Calculated properties

We ran DFT (PBE) on HfTa3C4 [No. 221] and found that its density of electronic states g(E) within roughly 0.2 eV on either side of the Fermi level is 0.286 states/eV per atom, its VRH shear modulus G is 223.1 GPa, its polycrystalline Young's modulus (Hill) is 537.4 GPa, its elastic constant C11 is 688.0 GPa, its elastic constant C12 is 110.6 GPa and its elastic constant C44 is 187.5 GPa.
When chalcopyrite CdSnAs2 is calculated with DFT (r2SCAN), the VRH shear modulus G is 25.75 GPa, the polycrystalline Young's modulus (Hill) is 66.90 GPa, the elastic constant C11 is 78.04 GPa, the elastic constant C12 is 44.06 GPa, the elastic constant C13 is 44.61 GPa and the elastic constant C33 is 75.91 GPa. Measurements on CdSnAs2 (I-42d) find a Young's modulus of 75 GPa.
When YbMg2Sb2 [No. 164] (biaxial ε∥ = -1.5%, (0001) plane) is calculated with DFT (PBEsol) (remark: without LO-TO splitting), the maximum zone-center phonon frequency (no LO-TO splitting) is 254 cm⁻¹.
When RuCo3NiSi10 [No. 44] (+3% (001) biaxial strain, out-of-plane dimension fixed) is calculated with DFT (PBEsol), the density of electronic states g(E) within roughly 0.4 eV on either side of the Fermi level is 0.411 states/eV per atom, the elastic strain energy is 28.25 meV per atom and the half-trace of the in-plane stress tensor (compression negative) is 10.72 GPa.
When TiAl [No. 187] is calculated with optB86b-vdW, the enthalpy of formation is -0.26 eV/atom. As measured, TiAl (P4/mmm) has a formation enthalpy of -75 kJ/mol.
When Hf2Ru2AsP [No. 174] (biaxial ε∥ = -1%, (0001) plane) is calculated with DFT (LDA), the cell volume per atom is 14.8 Å3/atom.
When Ge2SbAuTe5 [No. 156] is calculated with rev-vdW-DF2, the enthalpy of formation is -0.05 eV/atom.
When wurtzite MgTe [P63mc] (-1.5% biaxial strain in the (0001) plane) is calculated with HSE06@PBE, the calculated band gap is 3.15 eV. Experiment gives unstrained MgTe (β, wurtzite, P63mc) a band gap of 3.49 eV (direct).